Calculated properties

a-InGaZnO (In:Ga:Zn = 3:1:1), In atom (bonded to 6 O at 2.10 to 2.31 Å), defect-free, quenched sample 1
functional: LAK on r²SCAN geometries
remark: such values missed their lab check, which had only other elements; a learned potential made the glass; the sign means little, as η is near 1
quadrupole coupling C_Q of ¹¹⁵In: -152 MHz

Si0.5Ge0.5(100)(2×1) at 1 ML H coverage (one H on each dimer atom), HfCl4 adsorbed, 1.22 nm² cell
functional: rev-vdW-DF2//r²SCAN+rVV10
remark: not checked against measurements; one random arrangement of the alloy
molecular adsorption energy (negative if bound): -0.44 eV

hydrogenated amorphous silicon-carbon alloy (a-SiC:H) with 42 at.% H (model composition Si40C44H60), reaction Si-H + HCl → Si-Cl + H2 of one molecule with one Si-H bond, mean over 3 typical bonds
functional: r²SCAN+rVV10
remark: this method missed its lab check on reaction energies; the glass is a bond-switching model
reaction energy (from the free gas and the empty glass, with the by-product removed to the gas, negative if favourable): -0.31 eV

monoclinic (P21/c) Hf0.5Zr0.5O2 with Si on 6.25% of the cation sites, clamped to the polar phase's (111) plane at +3% biaxial strain, in its own lowest orientation, one quasi-random Hf15Zr15Si2O64 cell
functional: r²SCAN+rVV10
density: 7.848 g/cm³
effective polar phonon frequency: 334 cm-1

Pt–S bond scission on electron attachment to gas-phase PtS giving Pt⁻ and neutral S
functional: ωB97M-V//ωB97X-D3(BJ)
remark: not checked against measurements; includes a large, rough spin-orbit shift
thermochemical threshold energy at 0 K: 1.96 eV

interstitial F at the Σ3 (112)[1-10] symmetric tilt grain boundary in CsCl-type RuAl, 4.59 solute atoms per nm²
functional: LAK + Landauer transport
remark: the same calculation in r2SCAN missed its lab check on pure metals' clean boundaries; may not be converged
specific resistance added to the clean boundary's: 1 fΩ m²
specific resistance: 1.70 fΩ m²
mean electron reflection probability: 69.9 %
Landauer conductance per area: 0.4109 ×10¹⁵ S/m²

amorphous In-Ga-Zn oxide (In:Ga:Zn = 1:2:1), O atom (bonded to 3 Ga; to 2 Ga and 1 Zn without the defect; 2.36 Å from the defect) at interstitial H (charge -1; as a hydroxyl; nearest metals Ga at 2.3 Å, In at 2.4 Å, Ga at 2.6 Å, Zn at 2.6 Å and In at 2.6 Å)
functional: HSE06 on r²SCAN geometries
remark: such values missed their lab check; a learned potential made the glass; metals trap two of the electrons, and in HSE06 such forms are almost never as stable as charge +1; includes a lasting rearrangement of the glass
quadrupole coupling C_Q of ¹⁷O: 4.11 MHz

indium gallium zinc oxide InGaZnO4 (space group P2/m, monoclinic), nitrogen in an interstitial position (N_i), with its cations ordered, net spin 1 μB at charge +2 and 2 μB at charge +1, in a metastable form at charge +2
functional: r2SCAN
remark: one charge is never the lowest (negative U); one charge would lose its carrier to a band; such energies were too low in their lab check
vertical emission energy if radiative (electron capture at charge +2): 0.13 eV
vertical photoionization energy (hole release from charge +2): 1.66 eV

β-Si3N4(0001) bearing 6.0 NH2 groups and 6.0 NH groups per nm², reaction N-H* + N-SiH(NMe2)2* → (N)2SiH(NMe2)* + HNMe2 (later ligand exchange; following N-H* + SiH(NMe2)3 → N-SiH(NMe2)2* + HNMe2; the grafted Si is bonded to one NH of the surface), 1.50 nm² cell
functional: r²SCAN+rVV10
remark: this method missed its lab check on barriers; a lower path may exist; may be largely strain
activation barrier: 2.37 eV
reverse barrier (from an intermediate): 1.32 eV
overall barrier (largest rise from any state to a later one, desorption included): 2.37 eV

Pbca HfO2 with 6.25% Mo on the cation sublattice and 3.12% of the cation sites left vacant for charge compensation, stress-free, one quasi-random Hf29Mo2O64 cell
functional: r²SCAN+rVV10
mean Bader charge of Mo: 2.83 e
mean Bader charge of Hf: 2.73 e
mean Bader charge of O: -1.32 e

the reaction MoI4(g) + 4 SiH(CH3)3(g) → Mo(s) + 4 SiI(CH3)3(g) + 2 H2(g)
functional: rev-vdW-DF2
remark: this method missed its lab check, putting depositions too far uphill
electronic reaction energy: -2.63 eV
reaction free energy with each gas at 1 bar (200 °C): -2.97 eV
reaction free energy with each gas at 1 bar (300 °C): -3.03 eV
reaction free energy with each gas at 1 bar (400 °C): -3.10 eV

the aqueous cleavage of the Si-O bond of Si(OH)3-OSi(OH)3 (a cluster model of SiO2) by water, 4 further explicit waters, in pure water, associative path
functional: LC-ωPBE-D3(BJ)/SMD//B3LYP-D4
remark: this method missed its lab check; in ωB97M-V/SMD it lies below a neighboring minimum, so is no barrier from that side
Gibbs energy of the first transition state relative to the separated reactants (Si-O forms and 2 H transfers, 25 °C): 72.7 kJ/mol
Gibbs energy of the second transition state relative to the separated reactants (Si-O breaks and H transfer, 25 °C): 74.3 kJ/mol